DFT results

According to PBEsol, the ZnCdS₂ (112̄0) surface (R3m) (3.9 Å slab) has an E_vac − E_VBM of 6.05 eV.
According to r2SCAN, a two-dimensional (2D) nanosheet of WMo₃Se₆Te₂ (remark: doubtful) has an E_vac − E_VBM of 5.10 eV.
At the LDA level, a sheet of PbBr2 (R-3m) (5 layers) shows an E_vac − E_VBM of 7.07 eV.
According to PBEsol, the Zn₂STe (112̄0) surface (P3m1) (4.0 Å slab) has an E_vac − E_VBM of 5.88 eV.
At the HSEsol level, the Al₂AsSb (112̄0) surface (P3m1) (4.2 Å slab) shows an E_vac − E_VBM of 5.94 eV.
According to PBEsol, the Cd₂SSe (112̄0) surface (P3m1) (4.2 Å slab) has an E_vac − E_VBM of 6.00 eV.
At the HSE06@PBE level, a two-dimensional (2D) nanosheet of SnGeSe₂ (Pmc2₁) (4-layer stack) (remark: doubtful: the step to a band edge, which was taken from another method's bands, may not hold here) shows an E_vac − E_VBM of 4.98 eV.
At the PBEsol level, the (010) surface of BeCd4Se2Te3 (Cm) (4.3 Å film) shows an E_vac − E_VBM of 5.60 eV.
At the PBEsol level, the AlGaN₂ (112̄0) surface (P3m1) (9.4 Å slab) shows an E_vac − E_VBM of 5.87 eV.
At the HSE06@PBE level, the LiRbS (100) surface (P4/nmm) (6.5 Å slab) shows an E_vac − E_VBM of 4.65 eV.
According to LDA, the Al₂CTe (112̄0) surface (R3m) (5.4 Å slab) has an E_vac − E_VBM of 4.58 eV.
At the PBEsol level, the LiSbO₃ (112̄0) surface (R3̄) (5.2 Å slab) shows an E_vac − E_VBM of 7.01 eV.
According to PBE+D3, the (11-20) surface of CaCd2As2 (P-3m1) (6.7 Å film) has an E_vac − E_VBM of 4.41 eV.
At the r2SCAN+D3(BJ) level, a sheet of Ga2TeSe (Cm) (3 layers) (remark: doubtful) shows an E_vac − E_VBM of 4.68 eV.
According to PBEsol, the pyrite-type HAlO₂ (001) surface (4.8 Å slab) has an E_vac − E_VBM of 6.82 eV.
According to PBE, the CuAgS (010) surface (Cmcm) (13.7 Å slab) has an E_vac − E_VBM of 4.77 eV.
At the PBEsol level, the Cd₃STe₂ (100) surface (I4̄m2) (9.1 Å slab) shows an E_vac − E_VBM of 5.39 eV.
According to revPBE, a sheet of CrCl3 has an E_vac − E_VBM of 6.68 eV.
According to r2SCAN+D3(BJ), the SnMg₂S₃ (101̄0) surface (P3̄m1) (6.6 Å slab) has an E_vac − E_VBM of 5.99 eV.
According to PBEsol, the (11-20) surface of Ge3Sn (P3m1) (4.2 Å film, hydrogen-capped) has an E_vac − E_VBM of 5.34 eV.
According to PBEsol, the ZnCd₄S₂Se₃ (100) surface (Imm2) (4.2 Å slab) has an E_vac − E_VBM of 5.84 eV.
At the PBE+D3(BJ) level, a two-dimensional (2D) nanosheet of GeSSe (P3m1) (1 monolayer) (remark: doubtful) shows an E_vac − E_VBM of 5.95 eV.
According to PBEsol, the ScYN₂ (010) surface (C2/m) (5.0 Å slab) has an E_vac − E_VBM of 3.12 eV.
At the HSE06 level, the (100) surface of α-cristobalite SiO2 (P41212) (7.5 Å film) shows an E_vac − E_VBM of 9.37 eV. Experiment gives SiO2 (amorphous) an ionisation energy of 9.4 eV.
At the rVV10 level, a two-dimensional (2D) nanosheet of BiSb₅Se₃Te₆ (Cm) (2-layer stack) shows an E_vac − E_VBM of 5.12 eV.
According to PBEsol, the Zn₂BeS₂Se (010) surface (Imm2) (11.1 Å slab) has an E_vac − E_VBM of 5.82 eV.
According to PBE, the (11-20) surface of Na6SiTe (P-6m2) (10.6 Å film) has an E_vac − E_VBM of 2.54 eV.
At the PBEsol level, the rock-salt ZnO (001) surface (Fm3̄m) (10.7 Å slab) shows an E_vac − E_VBM of 5.16 eV. In the lab, ZnO (P63mc) shows an ionisation energy of 7.3 eV (n-type, photoelectric emission).
At the PBEsol level, the zinc-blende SiC (110) surface (hydrogen-terminated film, 4.6 Å thick) shows an E_vac − E_VBM of 5.23 eV.
At the PBE level, the Sc₂O₃ (0001) surface (R3̄c) (4.8 Å slab) shows an E_vac − E_VBM of 3.94 eV.
At the PBEsol level, the Zn₂SSe (112̄0) surface (R3m) (3.9 Å slab) shows an E_vac − E_VBM of 5.94 eV.
At the revPBE level, the cristobalite-type GeO₂ (001) surface (P4₁2₁2) (7.3 Å slab) shows an E_vac − E_VBM of 7.70 eV.